Calculated properties

## GaAlN2 [P4/mmm], (110) surface, 6.2 Å film
DFT-PBE results
remark: doubtful: it includes the strain energy of another functional's geometry
surface energy: 0.92 J m⁻²

## (11$\bar{2}$0)-oriented rhombohedral CuZnSTe surface [R3m], film 5.7 angstroms in thickness
MACE-MPA-0 (machine-learned potential) results
surface energy: 0.35 J m⁻²

## (100)-oriented orthorhombic ordered W$_{0.5}$Mo$_{0.5}$N surface [Imm2], film 5.7 angstroms in thickness
r²SCAN+rVV10 results
remark: doubtful: it includes the strain energy of another functional's geometry
surface energy: 2.29 J m⁻²

## matlockite (PbFCl), (100) slab, film 6.1 angstroms in thickness
revPBE results
remark: doubtful: it includes the strain energy of another functional's geometry
surface energy: 0.16 J m⁻²

## (100)-oriented monoclinic CoGe surface, film 5.8 angstroms in thickness
DFT-PBE results
surface energy: 1.71 J m⁻²

## (001)-oriented orthorhombic intermetallic WMo$_{2}$ surface [Fmmm], film 13.5 angstroms in thickness
LDA (VWN) results
remark: doubtful: it includes the strain energy of another functional's geometry
surface energy: 3.28 J m⁻²

## (100)-oriented orthorhombic LaFe$_{2}$AsN surface [Cmcm], film 7.7 angstroms in thickness
BLYP results
remark: doubtful: it includes the strain energy of another functional's geometry
surface energy: 1.23 J m⁻²

## (110)-oriented tetragonal hafnium titanium niobium nitride HfTiNbN$_{3}$ surface [I4mm], film 6.6 angstroms in thickness
DFT-PBE results
remark: doubtful: it includes the strain energy of another functional's geometry
surface energy: 1.39 J m⁻²

## α-MoSi2 [I4/mmm], (110) surface, 6.8 Å film
PET-OMat-S (machine-learned potential) results
surface energy: 2.00 J m⁻²

## (001)-oriented orthorhombic magnesium zinc oxide Mg$_{2}$ZnO$_{3}$ surface [Immm], film 18.1 angstroms in thickness
DFT-PBEsol results
remark: doubtful: it includes the strain energy of another functional's geometry
surface energy: 2.16 J m⁻²

## (110)-oriented tetragonal tantalum vanadium carbide TaVC$_{2}$ surface [P4/mmm], film 8.6 angstroms in thickness
PET-OMAD-S (machine-learned potential) results
surface energy: 1.42 J m⁻²

## (001)-oriented monoclinic chromium sulfide Cr$_{3}$S$_{4}$ surface [C2/m], film 5.2 angstroms in thickness
DFT-PBEsol results
remark: not the ground state
surface energy: 1.15 J m⁻²